Relaxed structures from a DFT study of interstitial H in ZnS (F-43m)

They can include metastable forms and reference structures, such as a clean host or a free molecule. Learned potentials proposed many of the starting structures, and made any amorphous part.

A periodic cell (HS108Zn108, net moment 1 μB), relaxed in HSE06:
217
Lattice="0 16.1704 0 -16.1704 0 0 0 0 16.1704" pbc="T T T"
Zn -10.792 0.012 0.012
Zn -5.389 -0.001 -0.001
Zn -13.463 2.683 0.012
Zn -2.696 2.695 -0.001
Zn -5.388 5.392 -0.001
Zn -13.476 8.086 -0.001
Zn -8.083 8.087 -0.001
Zn -10.78 10.779 -0.001
Zn -0.003 10.778 -0.001
Zn -2.697 13.472 -0.001
S -14.851 1.347 1.347
H -12.128 1.347 1.348
S -9.404 1.347 1.347
S -4.043 1.347 1.347
S -6.734 4.046 1.347
S -1.351 4.046 1.346
S -12.128 4.071 1.347
S -14.826 6.741 1.346
S -9.429 6.741 1.347
S -4.042 6.74 1.347
S -12.128 9.433 1.347
S -6.736 9.433 1.347
S -1.349 9.432 1.347
S -14.826 12.124 1.347
S -9.429 12.124 1.346
S -4.043 12.126 1.347
S -12.128 14.794 1.347
S -6.734 14.819 1.346
S -1.351 14.819 1.347
Zn -13.463 0.012 2.682
Zn -2.696 -0.001 2.695
Zn -10.793 2.683 2.682
Zn -5.389 2.695 2.695
Zn -0.012 2.701 2.701
Zn -13.482 5.402 2.701
Zn -8.088 5.387 2.696
Zn -2.697 5.392 2.695
Zn -10.78 8.086 2.695
Zn -5.39 8.085 2.695
Zn -0.003 8.087 2.695
Zn -13.476 10.779 2.695
Zn -8.083 10.778 2.695
Zn -2.695 10.78 2.695
Zn -16.168 13.478 2.696
Zn -10.774 13.463 2.701
Zn -5.388 13.473 2.695
Zn -8.073 16.164 2.701
S -6.734 1.348 4.045
S -1.351 1.347 4.045
S -14.824 4.044 4.043
S -9.439 4.036 4.035
S -4.042 4.043 4.043
S -12.127 6.741 4.045
S -6.739 6.736 4.041
S -1.348 6.738 4.043
S -14.824 9.432 4.043
S -9.432 9.433 4.043
S -4.043 9.433 4.042
S -12.128 12.124 4.045
S -6.737 12.127 4.043
S -1.346 12.129 4.041
S -14.816 14.829 4.035
S -9.431 14.821 4.043
S -4.043 14.822 4.043
S -12.128 1.347 4.071
Zn -5.388 -0.001 5.392
Zn -13.482 2.701 5.402
Zn -8.088 2.696 5.387
Zn -2.697 2.696 5.392
Zn -10.779 5.387 5.387
Zn -5.391 5.39 5.39
Zn -0.001 5.391 5.391
Zn -13.476 8.087 5.392
Zn -8.085 8.084 5.39
Zn -2.696 8.085 5.39
Zn -10.78 10.778 5.392
Zn -5.39 10.779 5.39
Zn 0 10.781 5.39
Zn -13.477 13.478 5.387
Zn -8.084 13.474 5.391
Zn -2.694 13.475 5.39
Zn -16.168 16.169 5.387
Zn -10.774 16.164 5.402
S -14.827 1.346 6.741
S -9.429 1.348 6.741
S -4.043 1.347 6.739
S -12.127 4.046 6.741
S -6.739 4.042 6.736
S -1.348 4.043 6.738
S -14.824 6.738 6.738
S -9.433 6.736 6.736
S -4.043 6.738 6.737
S -12.128 9.433 6.739
S -6.737 9.432 6.737
S -1.348 9.433 6.737
S -14.823 12.129 6.736
S -9.432 12.127 6.738
S -4.042 12.127 6.737
S -12.129 14.819 6.741
S -6.737 14.822 6.738
S -1.346 14.823 6.736
Zn -13.476 -0.001 8.086
Zn -8.083 -0.001 8.087
Zn -2.695 -0.001 8.084
Zn -10.78 2.695 8.086
Zn -5.391 2.696 8.084
Zn -0.003 2.695 8.087
Zn -13.476 5.392 8.087
Zn -8.085 5.39 8.084
Zn -2.696 5.391 8.085
Zn -10.779 8.084 8.084
Zn -5.39 8.085 8.085
Zn -0.001 8.085 8.085
Zn -13.476 10.78 8.084
Zn -8.084 10.779 8.085
Zn -2.695 10.78 8.085
Zn -10.78 13.472 8.087
Zn -5.39 13.474 8.085
Zn 0 13.475 8.084
S -12.128 1.347 9.432
S -6.735 1.347 9.432
S -1.349 1.347 9.432
S -14.824 4.043 9.432
S -9.432 4.043 9.432
S -4.043 4.043 9.432
S -12.128 6.74 9.432
S -6.737 6.738 9.431
S -1.348 6.738 9.432
S -14.823 9.433 9.432
S -9.432 9.433 9.432
S -4.043 9.433 9.432
S -12.128 12.126 9.432
S -6.737 12.127 9.432
S -1.348 12.128 9.431
S -14.824 14.822 9.432
S -9.432 14.822 9.432
S -4.042 14.822 9.432
Zn -10.78 -0.001 10.779
Zn -5.39 -0.001 10.78
Zn -0.003 -0.001 10.778
Zn -13.476 2.695 10.779
Zn -8.083 2.696 10.778
Zn -2.695 2.696 10.78
Zn -10.78 5.392 10.778
Zn -5.39 5.391 10.779
Zn 0 5.39 10.78
Zn -13.476 8.085 10.78
Zn -8.084 8.085 10.779
Zn -2.695 8.085 10.779
Zn -10.779 10.78 10.78
Zn -5.39 10.78 10.779
Zn -0.001 10.779 10.779
Zn -13.476 13.473 10.778
Zn -8.085 13.475 10.78
Zn -2.696 13.474 10.779
S -14.826 1.348 12.123
S -9.429 1.347 12.123
S -4.042 1.347 12.125
S -12.128 4.046 12.123
S -6.737 4.043 12.126
S -1.346 4.042 12.128
S -14.823 6.736 12.128
S -9.432 6.738 12.126
S -4.042 6.738 12.127
S -12.128 9.433 12.125
S -6.737 9.433 12.127
S -1.348 9.432 12.127
S -14.824 12.127 12.126
S -9.433 12.129 12.128
S -4.043 12.128 12.127
S -12.127 14.819 12.123
S -6.739 14.823 12.128
S -1.348 14.822 12.126
Zn -2.697 -0.001 13.472
Zn -16.168 2.696 13.477
Zn -10.774 2.701 13.463
Zn -5.388 2.695 13.472
Zn -13.477 5.387 13.477
Zn -8.084 5.391 13.473
Zn -2.694 5.39 13.474
Zn -10.78 8.087 13.472
Zn -5.39 8.085 13.474
Zn 0 8.084 13.474
Zn -13.476 10.778 13.472
Zn -8.085 10.781 13.474
Zn -2.696 10.779 13.474
Zn -10.779 13.478 13.477
Zn -5.391 13.475 13.474
Zn -0.002 13.474 13.473
Zn -13.482 16.164 13.463
Zn -8.088 16.169 13.477
S -12.128 1.347 14.794
S -6.734 1.347 14.818
S -1.351 1.348 14.818
S -14.816 4.036 14.828
S -9.431 4.044 14.821
S -4.043 4.043 14.821
S -12.129 6.741 14.818
S -6.737 6.738 14.821
S -1.346 6.736 14.822
S -14.824 9.433 14.821
S -9.432 9.433 14.821
S -4.043 9.433 14.821
S -12.127 12.124 14.818
S -6.739 12.129 14.822
S -1.348 12.127 14.821
S -14.824 14.821 14.821
S -9.439 14.829 14.828
S -4.042 14.822 14.821
Zn -8.073 2.701 16.163
Zn -16.168 5.387 16.168
Zn -10.774 5.402 16.163
Zn -2.695 8.085 16.169
Zn -5.391 10.78 16.169
Zn -13.482 13.463 16.163
Zn -8.088 13.478 16.168
Zn -0.012 16.164 16.163
